Computed values

Task: estimate the DD-PBE0 on HSE06 geometries result for a defect pair of an Y atom occupying an Al lattice site and a C atom occupying a N lattice site in wurtzite AlN (charge 0, spin 1/2, about C3v symmetry, nucleus: N with 4 Al at 1.88 to 1.90 Å, 2.88 Å from the atom with the most spin, mean of 3 alike).
Answer: ¹⁴N isotropic hyperfine coupling constant 7.19 MHz, ¹⁴N anisotropic hyperfine constant b (A∥ = a + 2b) 2.54 MHz, ¹⁴N NQCC 0.16 MHz and integrated spin magnetization in the atom's Voronoi volume 0.045 electrons

Q: What does HSE06 hybrid DFT give for Al on B's site next to Al on B's site in h-BN [P63/mmc] (at the measured lattice, charge +1, spin 1/2, about C2 symmetry, nucleus: N with 1 B at 1.41 Å and 2 Al at 1.80 Å, with the most spin)?
A: The ¹⁴N isotropic hyperfine coupling constant is 21.6 MHz, the ¹⁴N anisotropic hyperfine constant b (A∥ = a + 2b) is 35.0 MHz, the ¹⁴N NQCC is 4.34 MHz, the quadrupolar asymmetry parameter η$_{Q}$ is 0.07, the integrated spin magnetization in the atom's Voronoi volume is 0.692 electrons and the s-orbital spin population in the atom's PAW sphere is 0.017 electrons.

Q: What does PBEsol on HSE06 geometries give for a defect pair of a Hf atom occupying a Si lattice site and a B atom occupying a Si lattice site in beta-Si$_{3}$N$_{4}$ [P6$_{3}$/m, no. 176] (charge 0, spin 1/2, about Cs symmetry, nucleus: N with 3 Si at 1.75 to 1.76 Å, 2.82 Å from the atom with the most spin, mean of 2 alike)?
A: The ¹⁴N isotropic hyperfine coupling constant is 4.26 MHz, the ¹⁴N anisotropic hyperfine constant b (A∥ = a + 2b) is 4.38 MHz, the ¹⁴N NQCC is -1.28 MHz and the integrated spin magnetization in the atom's Voronoi volume is 0.083 electrons.

Q: What does PBEsol on HSE06 geometries give for a defect pair of a Zn atom occupying a Ga lattice site and a Mg atom occupying a Ga lattice site in wurtzite GaN [P6$_{3}$mc, no. 186] (charge 0, spin 1, about Cs symmetry, nucleus: N with 3 Ga at 1.92 to 1.94 Å and 1 Zn at 2.01 Å, 3.22 Å from the atom with the most spin, mean of 2 alike) (remark: probably depends on the cell's size; not a gapped ground state in this method)?
A: The ¹⁴N isotropic hyperfine coupling constant is 2.17 MHz, the ¹⁴N anisotropic hyperfine constant b (A∥ = a + 2b) is 2.21 MHz and the integrated spin magnetization in the atom's Voronoi volume is 0.120 electrons.